According to r2SCAN with HSE06 band edges, In_Cd in orthorhombic copper cadmium germanium selenide (in the growth that favours it most) has an E_form at the VBM (q = +1) of -0.15 eV and an E_form at the VBM (q = 0) of 0.78 eV.